Computed values

HSE06 predicts that a substitutional sulfur impurity at the nitrogen site neighboring a substitutional titanium impurity at the aluminum site in wurtzite AlN in P63mc, #186 (charge 0, spin 1, about C3v symmetry, nucleus: Al with 4 N at 1.89 to 1.93 Å, 4.35 Å from the atom with the most spin) has a ²⁷Al CQ of 3.55 MHz, a quadrupole asymmetry parameter of 0.00, a spin density integrated over the atom's Voronoi cell of 0.004 electrons, a s contribution to the site's PAW-sphere spin magnetisation of -0.001 electrons and an atomic d spin population ρd (PAW sphere) of 0.001 electrons.
PBEsol on HSE06 geometries gives a substitutional fluorine impurity at the oxygen site neighboring a vacant oxygen site in theta-Al2O3 (charge 0, spin 1/2, on the O site with 3 Al at a mean 1.83 Å and the O site with 3 Al at a mean 1.79 Å, about C1 symmetry, nucleus: Al with 5 O at 1.88 to 2.04 Å, 2.84 Å from the atom with the most spin) a ²⁷Al CQ of -4.03 MHz and a spin density integrated over the atom's Voronoi cell of 0.221 electrons.